Calculated properties

Crystal & Space group & Case & Theory & Remark & Result \\
\hline
fluorinated m-HfO$_{2}$($\bar{1}$11) slab with 18.3 F atoms per nm² of surface & - & Al atom (bonded to 3 Cl, and to F of the surface) of intact adsorbed AlCl3, coverage 0.76 × 10¹⁴ cm⁻² & r2SCAN ΔSCF on r2SCAN+rVV10 geometries & not checked against measurements; the surface is metastable, as it has a lower form; a bond of the surface opens & Al 2p3/2 BE shift from Al with 3 bonded Cl neighbors in AlCl$_{3}$ vapor -0.48 eV; Al 2p3/2 CLS in the initial-state approximation, relative to Al bonded to 3 Cl in an isolated AlCl$_{3}$ molecule 0.44 eV; final-state contribution to the Al 2p3/2 core-level shift relative to Al bonded to 3 Cl in gas-phase AlCl$_{3}$ -0.92 eV \\
O vacancy with 2 H atoms added near the interface between orthorhombic Hf$_{0.5}$Zr$_{0.5}$O$_{2}$(100) and amorphous SiO$_{2}$ & - & located 3.0 Å inside the orthorhombic Hf$_{0.5}$Zr$_{0.5}$O$_{2}$ layer from interface 1 & HISS & one site in one model; a metastable level in HSE06; the same calculation in HSE06 missed its lab check & trap energy above the o-Hf$_{0.5}$Zr$_{0.5}$O$_{2}$ valence band maximum, +2/+1 transition 5.43 eV; trap energy above the o-Hf$_{0.5}$Zr$_{0.5}$O$_{2}$ valence band maximum, +1/0 transition 2.96 eV \\
α-cristobalite SiO2(101) with 2.4 OSiMe3 and 2.4 OH per nm² & - & N atom (in a molecule with no bond to the surface; bonded to 2 C; accepting an H bond from O) of intact adsorbed imidazole, coverage 0.61 per nm² & HSE06 ΔSCF on r2SCAN+rVV10 geometries & not checked against measurements; one of several forms of this termination & core-level N 1s binding-energy shift (relative to N bonded to 2 C in gaseous imidazole) -0.44 eV \\
amorphous Ru36Al54N10 & - & melt-quenched & r2SCAN on PBEsol geometries & a learned potential made the glass & approximate fraction of the projected DOS at the Fermi energy on Ru atoms 92 %; approximate fraction of the projected DOS at the Fermi energy on Al atoms 6 %; approximate fraction of the projected DOS at the Fermi energy on N atoms 2 % \\
Mo(110) slab with a p(2×1) array of O adatoms in threefold-coordinated hollows (½ monolayer) & - & Cl atom (bonded to W; Cl-W 2.29 Å) of intact adsorbed WCl5, coverage 0.89 × 10¹⁴ cm⁻² & RPBE ΔSCF on r2SCAN+rVV10 geometries & not checked against measurements; partly dissociated, with a bond stretched by over 18%; at best metastable, as a reacted form is lower; may include a change of magnetic state & Cl 2p3/2 binding energy shift relative to Cl bonded to H in gas-phase HCl (work function of the adsorbate-free surface added) -4.48 eV \\
Ga vacancy near the interface of SiO$_{2}$ on the polar faces of Al$_{0.25}$Ga$_{0.75}$N & - & Al$_{0.25}$Ga$_{0.75}$N side of interface 1 (metal face (0001), against SiO$_{2}$), 5.8 Å deep, coordinated by 4 N & DFT-HSE06 & one site in one model; the defect moves or rebonds away from this site; includes a wider rearrangement of the stack; not converged with the cell's size; an unsure charge correction; this method missed its lab check; includes rebonding & configuration-coordinate difference ΔQ between the +3 and 0 charge states 11.8 amu^½ Å \\
indium gallium zinc oxide & P2/m & vacancy-gallium pair (V$_{Zn}$–Ga$_{Zn}$), no cation disorder, net spin moment per supercell 1 μB in charge state 0 and 0 μB in charge state -1 & DD-r2SCAN & one charge is never the lowest (negative U); from an extrapolated curve; such barriers missed their lab check, and real ones can be far lower & hole capture barrier E$_{b}$ (classical, CCD, initial charge state q = -1) 0.06 eV \\
β-Si3N4(0001) with 6.0 NH2 and 6.0 NH per nm² & - & N atom (in C4H12N2Si; bonded to 2 C and Si; N-C 1.38 to 1.45 Å, N-Si 1.75 Å) of the adsorbed product of the step N-SiH(NMe2)2* + H → N-SiH(NMe2)(NMeCH2)* + H2 (earlier: SiH(NMe2)3 binds at N-H and loses NMe2 as HNMe2), coverage 0.67 per nm² & PBEsol ΔSCF on r2SCAN+rVV10 geometries & its lab check passed, but had no case like this; the product may have lower forms & N 1s core ionization energy (relative to the vacuum level of the surface with no adsorbate, calibrated using one experimental peak) 403.22 eV; ΔE$_{B}$(N 1s) relative to the substrate line 2.67 eV \\